First-principles data

## SiO2(101) (α-cristobalite) with a surface hydroxyl density of 4.9 nm⁻² in the form of single silanols, etch step (*O)3Si(OH) + HF(g) + MeOH(g) → (*O)3SiF + CH3OH(g) + H2O(g) (HF replacing OH, with MeOH as the proton's relay), 1.63 nm² surface cell
ωB97M-V//r2SCAN+rVV10 with a CCSD(T) cluster correction results
remark: r2SCAN+rVV10 missed its lab check on barriers
activation barrier (from the adsorbed state): 1.04 eV
transition-state energy (relative to the separated reactants): -0.24 eV
reverse barrier (from the adsorbed products): 1.11 eV
overall barrier (largest rise from any state to a later one, desorption included): 1.04 eV

## YAu2Si2 (I4/mmm)
RPBE results
lattice constant a: 4.3091 Å
lattice constant c: 10.2874 Å
lab value: a = 4.23, c = 10.18 Å (ThCr2Si2 type, X-ray powder diffraction)

## yttrium- and cerium-doped Pca2_1 Hf0.5Zr0.5O2 with the two dopants on 6.25% and 3.12% of the cation sites respectively and 1.56% of the O sites vacant for charge compensation, cell relaxed to zero stress, single Zr15Hf14Y2CeO63 SQS, all units switched together via the tetragonal structure
LDA results
remark: the same calculation in r2SCAN+rVV10 missed its lab check; real films switch at far lower fields
intrinsic coercive field from the path's steepest slope (forward): 8.9 MV/cm
intrinsic coercive field from the path's steepest slope (backward): 6.1 MV/cm

## β-ZrF4(100) surface, reaction Zr* + 4 F* + 3 H2(g) → Zr vacancy + ZrH3F(g) + 3 HF(g) at a top Zr atom (originally bonded to 6 F), 1.54 nm² surface cell
rev-vdW-DF2//r2SCAN+rVV10 results
remark: r2SCAN+rVV10 missed its lab check on which materials etch
overall reaction energy per atom removed: 9.56 eV

## Al/Rh-terminated RhAl(110) with one Rh atom 0.2 Å below the surface replaced by Mo
BEEF-vdW on rescaled rev-vdW-DF2 geometries results
remark: the same calculation in rev-vdW-DF2 missed its lab check on pure metals
substitution energy (Mo taken from solid Mo, Rh returned to solid Rh): 2.79 eV
segregation energy (from the like site 4.3 Å deep, negative if this site is favored): 0.24 eV

## substitutional Ti atom in the top layer of Nb(110)
rev-vdW-DF2 results
height of Ti above the clean surface's top atoms: -0.03 Å
displacement of Ti from the lattice site: 0.03 Å
distance from Ti to the nearest Nb: 2.76 Å
Bader charge of Ti: 0.61 e
largest displacement of a host atom: 0.05 Å

## rs-AlN with 16.7 cation% Lu, fully relaxed, single Al40Lu8N48 SQS
r2SCAN results
remark: the same calculation in r2SCAN+rVV10 missed its lab check
energy relative to the wurtzite phase: 358.8 meV per formula unit

## amorphous InGaZnO_x (In/Ga/Zn molar ratio 1/3/6), Zn atom (bonded to 4 O at 1.91 to 2.05 Å), defect-free quenched configuration #3
r2SCAN with semicore states results
remark: such values missed their lab check; a learned potential made the glass
quadrupole coupling C_Q of ⁶⁷Zn: 19.4 MHz

## underdense amorphous InGaZnO4 of density 4.75 g/cm³, O atom (neighbours In at 2.16 Å (which has 5 O), Zn at 2.18 Å (4 O), In at 2.24 Å (5 O), In at 2.26 Å (6 O)), defect-free cell from quench 1, reconstructed into a lower-energy geometry, 1 eV spectral smearing, energy scale anchored to the experimental peak of ZnO
LAK with a full core hole on r2SCAN geometries results
remark: such values missed their lab check; a learned potential made the glass
onset of the O K-edge absorption (where the cross-section reaches 0.25 Mb): 530.96 eV
centroid of the O K-edge absorption (over 528 to 548 eV): 537.99 eV
peak energy of the O K-edge absorption (1st of 3 peaks): 532.4 eV
peak energy of the O K-edge absorption (2nd of 3 peaks): 537.5 eV
peak energy of the O K-edge absorption (3rd of 3 peaks): 544.1 eV

## single ruthenium adatom on Ta(110) whose surface layer is a quarter Au
r2SCAN+rVV10 results
remark: the added element's arrangement is assumed
distance to the nearest Ta atom (at its lowest site): 2.37 Å
height above the clean surface's outermost atom (at its lowest site): 1.43 Å
Bader charge (at its lowest site): -0.79 e
magnitude of its Hirshfeld spin moment (at its lowest site): 0.25 μB

## 1T'-TaTe2 (C2/m), r2SCAN structure, axes b < c < a
LAK + Boltzmann transport with a constant mean free path results
remark: the same calculation in r2SCAN missed its lab check; without dispersion, so weakly bound layers or chains may lie too far apart; so anisotropic that a polycrystal's value can lie far from the mean
apparent carrier density from the size of the mean Hall coefficient at 295 K: 0.982 ×10²² cm⁻³
Hall mobility at 295 K per nm of mean free path: 1.64 cm²/(V s)

## SiHCl2* → SiHCl* + Cl* on the Si-terminated tetragonal WSi2(112) surface
optB88-vdW//rev-vdW-DF2 results
remark: not checked against measurements
reaction energy (each species adsorbed separately): -0.35 eV

## single O-for-Cu substitution 1.0 Å under the terminating Al plane of θ-CuAl2(001), O moves off-site on relaxation
BEEF-vdW on rescaled rev-vdW-DF2 geometries results
remark: the same calculation in rev-vdW-DF2 missed its lab check on pure metals; reference state: metastable, as the impurity lies lower away from the site
segregation energy (from the like site 3.5 Å deep, negative if this site is favored): -1.39 eV

## amorphous Ga2O3, O atom (bonded to 3 Ga; 2.93 Å from the defect) at an O vacancy holding one H (charge +1; as H on metal; the missing O was bonded to 3 Ga; nearest metals Ga at 1.7 Å, Ga at 2.5 Å, Ga at 2.6 Å, Ga at 3.6 Å and Ga at 3.6 Å)
HSE06 on r2SCAN geometries results
remark: such values missed their lab check; a learned potential made the glass; includes a lasting rearrangement of the glass
quadrupole coupling C_Q of ¹⁷O: 4.17 MHz

## vacancy-compensated Y-doped Pca2₁ HfO2, Y on 6.25% of cation sites and vacancies on 1.56% of O sites, (001) layer strained biaxially by +1%, random alloy modelled by a single Hf30Y2O63 SQS, no domain walls, long axis as 1 and polarization direction as 3, fluorite taken as the nonpolar reference
r2SCAN+rVV10 results
remark: not checked against measurements
piezoelectric constant e33: -1.62 C/m²
piezoelectric constant e31: -1.89 C/m²
piezoelectric constant e32: -1.48 C/m²
piezoelectric constant e15: -0.34 C/m²
piezoelectric constant e24: 0.52 C/m²

## gas-phase protolysis Rh(acac)3 + HCl → Rh(acac)2Cl + Hacac, Hacac: acetylacetone (enol), acac: acetylacetonate
ωB97M-V//ωB97X-D3(BJ) results
remark: this method missed its lab check on transition metals' reaction enthalpies
reaction enthalpy at 298 K: 79.8 kJ/mol
Gibbs energy of reaction at 100 °C and 1 bar: 57.1 kJ/mol
Gibbs energy of reaction at 200 °C and 1 bar: 50.4 kJ/mol
Gibbs energy of reaction at 300 °C and 1 bar: 43.7 kJ/mol
Gibbs energy of reaction at 400 °C and 1 bar: 37.0 kJ/mol

## amorphous In-Ga-Zn oxide (In:Ga:Zn = 1:1:2), O atom (bonded to 1 In and 3 Zn; 3.85 Å from the defect) at an O vacancy holding one H (charge -1; as H on metal; the missing O was bonded to 1 In and 2 Zn; nearest metals Zn at 1.9 Å, Zn at 2.3 Å, Zn at 2.9 Å, In at 2.9 Å and Zn at 3.3 Å)
r2SCAN results
remark: not checked against measurements; a learned potential made the glass; it may ionize in a larger cell; metals trap two of the electrons, and in HSE06 such forms are almost never as stable as charge +1; includes a lasting rearrangement of the glass; without the cell's charged background, about 0.2 eV higher per unit of positive charge; with the core hole its sign may differ
initial-state O 1s binding-energy shift (relative to its element's mean in the defect-free film): 0.78 eV
initial-state O 1s binding-energy shift (relative to the same atom without the defect): 0.28 eV

## monoclinic zirconium dioxide (P2_1/c), (C_{O} + H_{i}) complex, q = +3, 3-coordinate O site, point group C1
PBEsol at r2SCAN's lattice results
bond length C-H (at the defect): 1.105 Å

## cubic yttria, Sn_{Y}, charge +1, on the Y site with 6 O at 2.28 Å, atom: O with 1 Sn at 2.12 Å and 3 Y at 2.30 to 2.38 Å, 2.1 Å from the defect
PBEsol ΔSCF on r2SCAN geometries results
remark: such values missed their lab check
core-level O 1s binding-energy shift (relative to the perfect crystal): 0.55 eV

## aqueous conversion of [Ti(C3H3O4)2(OH)2(H2O)] (distorted octahedral, singlet, ligand bound by 3 carboxyl O, protonated at carboxyl O ×2) to [Ti(C3H2O4)(C3H3O4)(OH)(H2O)] (octahedral, singlet, ligand bound by 4 carboxyl O, protonated at carboxyl O), balanced by liquid water; ligand, in any protonation state: malonate
PBE0-D3(BJ)/SMD//B3LYP-D4 with no outer waters results
remark: not checked against measurements
standard Gibbs energy change at 25 °C: -1.0 kJ/mol

## wurtzite Al0.75Sc0.25N with Zn on 6.25% of the cation sites and compensating vacancies on 2.08% of the N sites, stress-free, one quasi-random Al33Sc12Zn3N47 cell
LDA results
remark: not checked against measurements
lattice constant a: 3.215 Å
lattice constant c: 4.980 Å

## Al2O3 (amorphous, 7.2 surface OH per nm²), C atom (bonded to 2 H, C and N; one of 2 alike) of intact adsorbed trimethyl(pyrrolidino)silane, surface concentration Γ = 0.90 nm⁻²
r2SCAN ΔSCF on r2SCAN+rVV10 geometries results
remark: not checked against measurements; one small patch, and a learned potential made the glass; the surface is metastable, as it has a lower form; a bond of the surface opens
core-level C 1s binding-energy shift (relative to C bonded to 2 H, N and C in gaseous SiMe3(NC4H8)): 0.08 eV
initial-state part of the C 1s shift (relative to C bonded to 2 H, N and C in gaseous SiMe3(NC4H8)): 1.06 eV
final-state (screening) part of the C 1s shift (relative to C bonded to 2 H, N and C in gaseous SiMe3(NC4H8)): -0.98 eV

## antiparallel-stacked SnSe2 bilayer in the AbC AcB configuration, out-of-plane pressure of 1 GPa, stacking labeled bottom to top, anions in uppercase
rev-vdW-DF2 results
remark: not checked against measurements
valence band maximum relative to the vacuum above: -6.064 eV
conduction band minimum relative to the vacuum above: -5.525 eV

## gas-phase ion-pair process e⁻ + Ir(CO)(PF3) → Ir(CO)⁺ + PF3⁻ + e⁻
B2GP-PLYP-D3(BJ)//ωB97X-D3(BJ) results
remark: not checked against measurements
thermochemical threshold energy at 0 K: 11.03 eV

## CH3(ads) → CH2(ads) + H(ads) on hexagonal MoSi2(10-11) (Si termination)
harmonic transition-state theory on RPBE//rev-vdW-DF2 results
log10 of the forward rate constant in s⁻¹ (200 °C): 2.3
log10 of the forward rate constant in s⁻¹ (300 °C): 4.1
log10 of the forward rate constant in s⁻¹ (400 °C): 5.3
log10 of the backward rate constant in s⁻¹ (300 °C, per site at unit coverages): 4.7

## vacancy-compensated Lu-doped Pca2₁ Hf0.5Zr0.5O2, Lu on 6.25% of cation sites and vacancies on 1.56% of O sites, (111) layer strained biaxially by +2%, random alloy modelled by a single Hf15Zr15Lu2O63 SQS, no domain walls, long axis as 1 and polarization direction as 3, fluorite taken as the nonpolar reference
r2SCAN+rVV10 results
remark: not checked against measurements
elastic constant C44: 79 GPa
elastic constant C55: 61 GPa
elastic constant C66: 101 GPa

## the gas-phase dissociation Co(CO)2 → Co(CO) + CO
B2GP-PLYP-D3(BJ)//ωB97X-D3(BJ) results
remark: not checked against measurements; the double hybrid and the other functionals disagree; spin-contaminated
bond dissociation energy at 0 K: 2.83 eV

## gas-phase reaction [Ag(NH2)]2 → 2 Ag(NH2)
ωB97M-V//PBE0-D3(BJ) results
remark: not checked against measurements
dissociation enthalpy at 298 K: 197.7 kJ/mol
Gibbs energy of reaction at 298 K and 1 bar: 146 kJ/mol
Gibbs energy of reaction at 500 K and 1 bar: 112 kJ/mol
Gibbs energy of reaction at 700 K and 1 bar: 78 kJ/mol

## polar orthorhombic (Pca21) HfO2 with La on 6.25% of the cation sites and compensating vacancies on 1.56% of the O sites, (111) film at 0% biaxial strain, one quasi-random Hf30La2O63 cell
r2SCAN+rVV10 results
mean Bader charge of La: 2.14 e
mean Bader charge of Hf: 2.73 e
mean Bader charge of O: -1.37 e

## zinc-blende cadmium sulphide, Sb_{S}
G0W0@r2SCAN + r2SCAN relaxation energies results
remark: a charge may not be stable; an unsure finite-size correction; may be too deep; not converged with the cell's size; not checked against measurements
transition level above valence band (+5/+3): 0.12 eV

## zinc-blende SiGe, C_{i}, an ordered alloy, charge -1, spin 1/2, about Cs symmetry, nucleus: Ge with 4 Si at 2.37 to 2.40 Å, 3.72 Å from the atom with the most spin, mean of 2 alike
HSE06 results
net spin on the atom (in its Voronoi cell): 0.027 electrons
net s spin on the atom (in its PAW sphere): 0.004 electrons
net p spin on the atom (in its PAW sphere): 0.009 electrons
net d spin on the atom (in its PAW sphere): 0.002 electrons

## silicon-I, (S_{Si} + Cl_{i}) complex, charge 0, spin 1/2, about Cs symmetry, nucleus: Cl with 1 Si at 2.09 Å, part of the defect, 2.76 Å from the atom with the most spin
r2SCAN on HSE06 geometries results
quadrupole coupling eQVzz/h of ³⁵Cl: -36.7 MHz
net spin on the atom (in its Voronoi cell): 0.026 electrons